{"formula": "Pt3 Ti1", "sg": "Pm3̄m, #221", "case": "shear displacement of 1/2[110] across the (001) slip plane, interplanar spacing 1.96 Å at the slip plane", "xc": "LDA on r²SCAN geometries", "remark": "not checked against measurements", "unstable stacking fault energy (relaxed only along the normal) [mJ/m²]": 1024, "fault energy after the whole slip (relaxed only along the normal) [mJ/m²]": -18.4}
{"formula": "gaseous NS⁻", "case": "triplet, anion of: nitrogen monosulfide", "xc": "PBE0-D3(BJ)//ωB97X-D3(BJ)", "remark": "the singlet is spin-contaminated, so the true gap is probably about twice this", "electronic energy of the singlet relative to the triplet [eV]": 0.31}
{"formula": "the gas-phase ion-pair formation e⁻ + ZnCl(Me-amd) → ZnCl⁻ + Me-amd⁺ (rearranged) + e⁻", "case": "Me-amd: N,N'-dimethylacetamidinato", "xc": "B2GP-PLYP-D3(BJ)//ωB97X-D3(BJ)", "remark": "not checked against measurements", "thermochemical threshold energy at 0 K [eV]": 9.82}
{"formula": "aqueous [Cu(C4H13N3)(H2O)]⁺", "case": "roughly tetrahedral, singlet, ligand bound by 3 amine N; ligand, in any protonation state: diethylenetriamine", "xc": "ωB97M-V/SMD//B3LYP-D4 with no outer waters", "intrinsic atomic orbital charge on Cu [e]": 0.69, "intrinsic atomic orbital charge on the diethylenetriamine ligand [e]": 0.26, "intrinsic atomic orbital charge on the water ligand [e]": 0.05, "intrinsic atomic orbital charge on the most positive H [e]": 0.424}
{"formula": "step with initial state cyclo[CCHCHCHCH]* and final state CHCHCHCHC* on W (110)", "xc": "harmonic transition-state theory on r²SCAN+rVV10//rev-vdW-DF2", "remark": "the same calculation in rev-vdW-DF2 missed its lab check on barriers", "log10 of the forward rate constant in s⁻¹ (200 °C)": 8.9, "log10 of the forward rate constant in s⁻¹ (300 °C)": 9.7, "log10 of the forward rate constant in s⁻¹ (400 °C)": 10.2, "log10 of the backward rate constant in s⁻¹ (300 °C)": -0.7}
{"formula": "Cu₂O(100) with bridging OH at an areal density of 5.6/nm², standing in for copper's native oxide", "case": "reaction C4H12NOSi* + H* → C4H13NOSi at a full inhibitor layer of bis(dimethylamino)dimethylsilane (bound by SiMe2(NMe2)2 + H* → SiC4H12N* + C2H7N; 1.4 per nm²), lateral cell area: 1.43 nm²", "xc": "transition-state theory on HSE06-D3(BJ)//r²SCAN+rVV10", "remark": "r2SCAN+rVV10 missed its lab check on layers' densities and losses; its electronic state is in doubt", "Arrhenius activation energy of desorption of the gaseous product (250 °C) [eV]": 1.88, "log10 of the rate constant of desorption of the gaseous product in s⁻¹ (250 °C)": 1.6}
{"formula": "amorphous SiO₂ surface with an OH density of 4.1 nm⁻²", "case": "reaction O-H* + Ru(dmbd)(CO)3 → O-Ru(CO)3(dmbd·H)* (Ru(dmbd)(CO)3 = tricarbonyl(2,3-dimethylbutadiene)ruthenium) at a full inhibitor layer of (dimethylamino)trimethylsilane (bound by SiMe3(NMe2) + H* → SiC3H9* + C2H7N; 2.8 per nm²), less one molecule per cell,, lateral cell area: 1.45 nm²", "xc": "optB88-vdW//r²SCAN+rVV10", "remark": "not checked against measurements; one patch of a glass that a learned potential made; the slab has a lower form", "transition-state energy (relative to the separated reactants) [eV]": 1.26, "activation barrier (from the adsorbed state) [eV]": 2.12, "reaction energy (from the separated reactants to the adsorbed products) [eV]": 0.05}
{"formula": "diffusion of the Al interstitial or interstitialcy along the Σ13 (510)[001] symmetric tilt grain boundary in diamond-cubic Si", "case": "q = +1", "xc": "HSE06 hybrid DFT", "remark": "not checked against measurements; no finite-size charge correction; not relaxed in its magnetic state", "migration barrier in the easiest direction minus the bulk's [eV]": 0.25}
{"formula": "cobalt aluminide (CoAl)", "sg": "Pm3̄m, #221", "case": "neutral point defect V_Co, reference state for the removed atom: pure Co", "xc": "r2SCAN meta-GGA", "remark": "not checked against measurements; run without spin, though r2SCAN would give the crystal moments", "formation energy [eV]": 1.0}
{"formula": "the gas-phase dissociative ionization e⁻ + AsMe2(iPr) → AsMe2 + iPr⁺ + 2 e⁻", "xc": "r²SCAN-D4//ωB97X-D3(BJ)", "remark": "not checked against measurements", "thermochemical threshold energy at 0 K [eV]": 9.68}
{"formula": "bcc Mo(110) / Si-terminated fluorite CoSi2(111) junction", "case": "listed bottom to top, common cell with 15:8 surface unit cells, peak strain 2.4%, successive crystals' close-packed directions rotated 5°", "xc": "r²SCAN + Landauer transport", "remark": "this method missed its lab check on sharp joins of pure metals; an idealized interface; a layer is distorted or partly rebuilt", "specific resistance [fΩ m²]": 1.88, "mean electron reflection probability (incident from the lower Mo) [%]": 71.6, "mean electron reflection probability (incident from the upper CoSi2) [%]": 57.6, "Landauer conductance per area [×10¹⁵ S/m²]": 0.3430}
{"formula": "third transition state in the aqueous cleavage of the Si-Ge bond of SiH2(OH)-GeH3 (a cluster model of SiGe) by F⁻", "case": "3 further explicit waters, etchant at 1 mol/L, associative path; at this point: H transfer", "xc": "ωB97M-V/SMD//B3LYP-D4", "intrinsic atomic orbital charge on the central Si [e]": 1.43, "intrinsic atomic orbital charge on the leaving Ge [e]": -0.13}